Calculated properties

At the TASK level, the (100) face of monoclinic CuNiO2 (space group No. 12) (thickness t = 4.8 Å) (remark: doubtful) shows a work function of 4.19 eV. According to r2SCAN+rVV10, the (110) surface of Hf2ZrNi (space group P4/mmm) (4.5 Å film) has a work function of 4.08 eV. At the TASK level, the (001) face of monoclinic Nb4Pt (space group No. 12) (thickness t = 8.2 Å) shows a work function of 3.17 eV. At the optB88-vdW level, the (110) face of tetragonal Ti3RuPd4 (space group No. 123) (thickness t = 11.2 Å) shows a work function of 4.57 eV. According to optB88-vdW, a (010)-oriented slab of VMo3 (slab thickness ca. 9 Å, Miller indices {110} referred to the underlying cubic lattice) has a work function of 4.40 eV. According to HSE06, a (101)-oriented slab of CoAu5 (t_film ≈ 11 Å, surface ∥ parent {331}_cubic, outermost Au → Ni) (remark: doubtful) has a work function of 4.48 eV. According to HSE06, a (11-20) film of WTi2VC4 (about 8 Å thick, with Ta for the outermost Ti) has a work function of 4.27 eV. According to PBEsol+SOC, a 2D slab of monoclinic TiMnS4 (space group No. 10) (N = 2 layers) has a work function of 5.81 eV. According to r2SCAN+D3(BJ), the (10-10) face of hexagonal IrCu3 (space group No. 194) (thickness t = 13.4 Å) has a work function of 5.11 eV. According to r²SCAN, a (11-20)-oriented slab of PtPdNi2 (thickness ~8 Å, Co replacing the outermost Pd atoms) has a work function of 4.52 eV. At the rev-vdW-DF2+U level, a (001)-oriented slab of DyTiGe (thickness ~8 Å, Lu replacing the outermost Dy atoms) shows a work function of 3.31 eV. According to HSE06, the (010) surface of SrLaO4 (space group Cm) (4.1 Å film) has a work function of 5.02 eV. According to GGA-PBEsol, the (001) face of cubic SrIrSi (space group No. 198) (thickness t = 12.9 Å) has a work function of 2.90 eV. According to vdW-DF3-opt1, the (110) face of Heusler ScPd2In (thickness t = 9.2 Å) has a work function of 4.20 eV. According to HSE06, the (100) face of tetragonal BaRuP (space group No. 129) (thickness t = 8.1 Å) has a work function of 3.01 eV. At the WC level, the (010) face of monoclinic WMoSiGe3 (space group No. 8) (thickness t = 9.8 Å) shows a work function of 4.62 eV.